{"compound": "Al6Ni3PtRu2", "space_group": "P4/mmm", "method": "r²SCAN", "electronic DOS in a window of about ±0.4 eV centered on the Fermi energy [states/eV per atom]": 0.356, "G_VRH [GPa]": 97.71, "modulus of elasticity (Hill average) [GPa]": 250.7, "elastic stiffness c11 [GPa]": 280.9, "elastic stiffness c12 [GPa]": 154.2, "elastic stiffness c13 [GPa]": 134.7}
{"compound": "Pd3Te8", "space_group": "R-3", "system": "uniaxially strained by +2.4% along [0001]", "method": "WC", "electronic DOS in a window of about ±0.4 eV centered on the Fermi energy [states/eV per atom]": 0.535}
{"compound": "TaNb2MoC4", "space_group": "P-1", "system": "C2/m order", "method": "LDA", "electronic DOS in a window of about ±0.4 eV centered on the Fermi energy [states/eV per atom]": 0.375}
{"compound": "TiWS2Se2", "space_group": "P-3m1", "system": "on the lattice of NbWS2Se2", "method": "HLE17", "electronic DOS in a window of about ±0.4 eV centered on the Fermi energy [states/eV per atom]": 0.351}
{"compound": "La4Ni8CuAgSb6", "space_group": "I-42m", "method": "BEEF-vdW", "electronic DOS in a window of about ±0.4 eV centered on the Fermi energy [states/eV per atom]": 0.575}
{"compound": "CoFe9MnPt", "space_group": "I4/mmm", "system": "I4/mmm-ordered, unlike-pair fraction 100%", "method": "r²SCAN", "electronic DOS in a window of about ±0.4 eV centered on the Fermi energy [states/eV per atom]": 0.594, "spin polarisation near the Fermi level [%]": -53.46, "highest spin magnetic moment among all atomic sites [μB]": 3.266, "ΔE vs. P4mm order [meV/atom]": 3.546}
{"compound": "Nb2O9Pb3Sn", "space_group": "P4/mmm", "system": "pressurized to 1.5 GPa", "method": "SCAN", "electronic DOS in a window of about ±0.4 eV centered on the Fermi energy [states/eV per atom]": 0.293}
{"compound": "Cr4InNiSe8", "space_group": "F-43m", "system": "uniaxially strained by +0.75% along [001]", "method": "GGA-PBEsol", "remark": "doubtful", "electronic DOS in a window of about ±0.4 eV centered on the Fermi energy [states/eV per atom]": 0.412, "spin polarisation near the Fermi level [%]": 67.83, "highest spin magnetic moment among all atomic sites [μB]": 2.842, "E(ε) − E(0) [meV/atom]": 0.228, "uniaxial tensile stress (negative in compression) [GPa]": 0.482}